Calculated properties

According to r2SCAN, the complex formed by a substitutional bismuth atom and a nitrogen interstitial (Bi_{Si}–N_{i}) in c-Si (charge 0, Cs symmetry, atom: the defect's N, with 3 Si as neighbours) has a largest principal self-force constant with all other atoms frozen of 44.1 eV/Å², an intermediate principal value of the onsite force-constant tensor Φii (all other atoms clamped) of 17.2 eV/Å² and a lowest eigenvalue of the single-atom Hessian (all other atoms frozen) of 3.10 eV/Å².
According to r2SCAN, the complex formed by carbon on the silicon site and a nitrogen vacancy defect (C_{Si}–Vac_{N}) in β-Si3N4 (charge +3, Cs symmetry, atom: the defect's C, with 3 N as neighbours) has a largest principal self-force constant with all other atoms frozen of 53.3 eV/Å², an intermediate principal value of the onsite force-constant tensor Φii (all other atoms clamped) of 48.1 eV/Å² and a lowest eigenvalue of the single-atom Hessian (all other atoms frozen) of 21.0 eV/Å².
According to r2SCAN, the complex formed by fluorine on the nitrogen site and a gallium vacancy defect (F_{N}–Vac_{Ga}) in hexagonal GaN (charge -1, Cs symmetry, atom: the defect's F, with 3 Ga as neighbours) has a largest principal self-force constant with all other atoms frozen of 6.58 eV/Å², an intermediate principal value of the onsite force-constant tensor Φii (all other atoms clamped) of 5.99 eV/Å² and a lowest eigenvalue of the single-atom Hessian (all other atoms frozen) of 3.84 eV/Å².
At the r2SCAN level, the complex formed by an oxygen self-interstitial and an oxygen self-interstitial (O_{i}–O_{i}) in beta-Ga2O3 (space group C2/m) (charge -2, Ci symmetry, atom: the other of the defect's two O, with 1 O and 2 Ga as neighbours) shows a largest principal self-force constant with all other atoms frozen of 38.5 eV/Å², an intermediate principal value of the onsite force-constant tensor Φii (all other atoms clamped) of 22.4 eV/Å² and a lowest eigenvalue of the single-atom Hessian (all other atoms frozen) of 4.46 eV/Å².
According to r2SCAN, the complex formed by carbon on the oxygen site and a hydrogen interstitial (C_{O}–H_{i}) in alpha-quartz SiO2 (charge 0, C1 symmetry, atom: the defect's C, with 1 H and 2 Si as neighbours) has a largest principal self-force constant with all other atoms frozen of 45.7 eV/Å², an intermediate principal value of the onsite force-constant tensor Φii (all other atoms clamped) of 41.9 eV/Å² and a lowest eigenvalue of the single-atom Hessian (all other atoms frozen) of 7.35 eV/Å².
According to r2SCAN, an oxygen self-interstitial (O_{i}) in monoclinic HfO2 (space group P2_1/c) (charge +2, C1 symmetry, atom: the defect's O, with 2 O and 2 Hf as neighbours) has a largest principal self-force constant with all other atoms frozen of 23.1 eV/Å², an intermediate principal value of the onsite force-constant tensor Φii (all other atoms clamped) of 13.9 eV/Å² and a lowest eigenvalue of the single-atom Hessian (all other atoms frozen) of 7.17 eV/Å².
At the r2SCAN level, Ge on Si's site next to O on C's site in 4H-SiC (space group P63mc) (4H polytype, charge 0, C1 symmetry, atom: the defect's O, with 2 Si as neighbours) shows a largest principal self-force constant with all other atoms frozen of 37.7 eV/Å², an intermediate principal value of the onsite force-constant tensor Φii (all other atoms clamped) of 9.87 eV/Å² and a lowest eigenvalue of the single-atom Hessian (all other atoms frozen) of 5.24 eV/Å².
At the r2SCAN level, the complex formed by gallium on the aluminum site and a hydrogen interstitial (Ga_{Al}–H_{i}) in alpha-Al2O3 (space group R-3c) (charge +1, C1 symmetry, atom: the defect's H, with 1 O as neighbours) shows a largest principal self-force constant with all other atoms frozen of 35.6 eV/Å², an intermediate principal value of the onsite force-constant tensor Φii (all other atoms clamped) of 5.72 eV/Å², a lowest eigenvalue of the single-atom Hessian (all other atoms frozen) of 2.40 eV/Å² and a harmonic zero-point energy difference (H minus D) of 91 meV.
According to r2SCAN, the complex formed by carbon on the oxygen site and carbon on the oxygen site (C_{O}–C_{O}) in monoclinic ZrO2 (space group P2_1/c) (charge +2, at a 3-fold site of O, C1 symmetry, atom: one of the defect's two C, with 1 C and 3 Zr as neighbours) (remark: the structure may be metastable in r2SCAN) has a largest principal self-force constant with all other atoms frozen of 82.1 eV/Å², an intermediate principal value of the onsite force-constant tensor Φii (all other atoms clamped) of 9.87 eV/Å² and a lowest eigenvalue of the single-atom Hessian (all other atoms frozen) of 5.21 eV/Å².